compound  system  functional  remark  result
reactant complex of the gas-phase oxidative addition Rh(acac)(CO) + N2H4 → Rh(acac)(NH2)2(CO)  singlet; acac: acetylacetonate  PBE0-D3(BJ)//ωB97X-D3(BJ)  not checked against measurements  enthalpy at 298 K with respect to the infinitely separated reactants -168.2 kJ mol⁻¹
dissociation of adsorbed AlBrCl3 into AlBrCl2* and Cl* on Al-terminated Al3Ta(110)  -  harmonic transition-state theory on rev-vdW-DF2  this method missed its lab check on barriers  log10(k_f/s⁻¹) at 200 °C 12.0; log10(k_f/s⁻¹) at 300 °C 12.1; log10(k_f/s⁻¹) at 400 °C 12.1; log10 k_b (s⁻¹ per site, unit coverages) at 300 °C 10.1